Computed values

## ZnAu2MgBa, (100)-oriented slab, about 9 Å thick, with Ag for the outermost Au
HISS results
electronic DOS in a window of about ±0.2 eV centered on the Fermi energy: 0.446 states/eV per atom

## InAgAu, (001)-oriented slab, about 9 Å thick, with Ni for the outermost Au
mBEEF results
remark: doubtful
electronic DOS in a window of about ±0.2 eV centered on the Fermi energy: 0.513 states/eV per atom

## AlZn3Y4 [R-3m, No. 166]
hybrid DFT (HSE06) results
electronic DOS in a window of about ±0.2 eV centered on the Fermi energy: 0.606 states/eV per atom

## (11-20)-oriented ZnPtBa surface [P63/mmc, No. 194], 6.6 Å film
optPBE-vdW results
electronic DOS in a window of about ±0.2 eV centered on the Fermi energy: 0.437 states/eV per atom

## (110)-oriented half-Heusler NiTiSb surface, 8.3 Å film
v2-sregTM results
electronic DOS in a window of about ±0.2 eV centered on the Fermi energy: 0.605 states/eV per atom

## (001)-oriented NaCl-type InAs surface, 11.3 Å film
r²SCAN+SOC results
remark: doubtful
electronic DOS in a window of about ±0.2 eV centered on the Fermi energy: 0.493 states/eV per atom

## (001)-oriented Ga2In3Mg4 surface [C2/m, No. 12], 8.9 Å film
hybrid DFT (HSE06) results
remark: doubtful
electronic DOS in a window of about ±0.2 eV centered on the Fermi energy: 0.451 states/eV per atom

## UB2 [P6/mmm, No. 191]
hybrid DFT (HSE06) results
electronic DOS in a window of about ±0.2 eV centered on the Fermi energy: 0.472 states/eV per atom
Fermi velocity averaged over the Fermi surface: 4.279 10⁵ m/s

## (100)-oriented Ni3CoFe2 surface [Cmmm, No. 65], 5.2 Å film
DFT (PBEsol) results
remark: doubtful
electronic DOS in a window of about ±0.2 eV centered on the Fermi energy: 1.053 states/eV per atom
spin polarization around the Fermi energy: -63.36 %

## FeAlGe [P4/nmm], (001) surface, 5.5 Å film
hybrid DFT (HSE06) results
electronic DOS in a window of about ±0.2 eV centered on the Fermi energy: 0.576 states/eV per atom

## CoAuIn3 [P3m1], (11-20) surface, 9.0 Å film
BEEF-vdW results
electronic DOS in a window of about ±0.2 eV centered on the Fermi energy: 0.560 states/eV per atom

## Ti3AgS6 [R-3]
DFT (LDA) results
electronic DOS in a window of about ±0.2 eV centered on the Fermi energy: 0.438 states/eV per atom

## (100)-oriented In4SbTe3 surface [I4/mmm, No. 139], 6.1 Å film
r²SCAN+SOC results
electronic DOS in a window of about ±0.2 eV centered on the Fermi energy: 0.274 states/eV per atom

## (10-10)-oriented V2ScB6 surface [P6/mmm, No. 191], 18.1 Å film
DFT (PBEsol) results
electronic DOS in a window of about ±0.2 eV centered on the Fermi energy: 0.293 states/eV per atom

## BiY4Mg3 [R-3m, No. 166]
r²SCAN+SOC results
electronic DOS in a window of about ±0.2 eV centered on the Fermi energy: 0.706 states/eV per atom

## (010)-oriented Pd4Te surface [Fdd2, No. 43], 6.6 Å film
vdW-DF-cx results
electronic DOS in a window of about ±0.2 eV centered on the Fermi energy: 0.775 states/eV per atom

## (10-10)-oriented Ga3RhSc2 surface [P63/mmc, No. 194], 9.1 Å film
optB88-vdW results
electronic DOS in a window of about ±0.2 eV centered on the Fermi energy: 0.590 states/eV per atom

## (100)-oriented Hf3CSb surface [Cmcm, No. 63], 5.2 Å film
rev-vdW-DF2 results
electronic DOS in a window of about ±0.2 eV centered on the Fermi energy: 0.938 states/eV per atom

## BaPd2InGe [P4/nmm], (100) surface, 9.0 Å film
DFT (LDA) results
remark: doubtful
electronic DOS in a window of about ±0.2 eV centered on the Fermi energy: 0.724 states/eV per atom

## HfAg [P4/nmm]
GAM results
electronic DOS in a window of about ±0.2 eV centered on the Fermi energy: 0.586 states/eV per atom
Fermi velocity averaged over the Fermi surface: 4.348 10⁵ m/s

## TiPtSi2 [Pmn21], (100) surface, 10.0 Å film
WC results
electronic DOS in a window of about ±0.2 eV centered on the Fermi energy: 0.492 states/eV per atom

## (110)-oriented Pd2ZrMg surface [P4/mmm, No. 123], 9.1 Å film
optB88-vdW results
electronic DOS in a window of about ±0.2 eV centered on the Fermi energy: 0.635 states/eV per atom

## TaWGe [P-62m]
r²SCAN+SOC results
electronic DOS in a window of about ±0.2 eV centered on the Fermi energy: 0.314 states/eV per atom

## CoTi2, (001)-oriented slab, about 10 Å thick ({100} on the underlying cubic axes)
PBEsol+SOC results
electronic DOS in a window of about ±0.2 eV centered on the Fermi energy: 1.385 states/eV per atom
largest single-site spin moment (m_max): 0.097 μB
largest magnitude of the atomic orbital moment μ_L: 0.001 μB

## Rh3Pt [P4/mmm]
hybrid DFT (HSE06) results
electronic DOS in a window of about ±0.2 eV centered on the Fermi energy: 0.806 states/eV per atom
Fermi velocity averaged over the Fermi surface: 6.688 10⁵ m/s

## Cu8Sb, (110)-oriented slab, about 11 Å thick, with Au for the outermost Cu
hybrid DFT (HSE06) results
remark: doubtful
electronic DOS in a window of about ±0.2 eV centered on the Fermi energy: 0.253 states/eV per atom

## MgPdAuZn [F-43m], (110) surface, 11.1 Å film
hybrid DFT (HSE06) results
remark: doubtful
electronic DOS in a window of about ±0.2 eV centered on the Fermi energy: 0.304 states/eV per atom

## Ga4RhSc5 [P4/mmm, No. 123]
GAM results
remark: doubtful
electronic DOS in a window of about ±0.2 eV centered on the Fermi energy: 0.500 states/eV per atom

## BaNi2Si [Pmmn]
DFT (r2SCAN) results
electronic DOS in a window of about ±0.2 eV centered on the Fermi energy: 0.443 states/eV per atom

## (001)-oriented SnAg5Sc6 surface [Immm, No. 71], 7.2 Å film
rev-vdW-DF2 results
electronic DOS in a window of about ±0.2 eV centered on the Fermi energy: 1.219 states/eV per atom

## RhCu4Zn5 [P4/mmm]
rev-vdW-DF2 results
electronic DOS in a window of about ±0.2 eV centered on the Fermi energy: 0.273 states/eV per atom

## Co5Cu [P-6m2]
DFT (PBEsol) results
electronic DOS in a window of about ±0.2 eV centered on the Fermi energy: 0.832 states/eV per atom
spin polarization around the Fermi energy: -59.25 %
G_VRH: 99.61 GPa
isotropic Young's modulus in the Voigt–Reuss–Hill (VRH) scheme: 260.8 GPa
C11: 380.4 GPa
C12: 195.2 GPa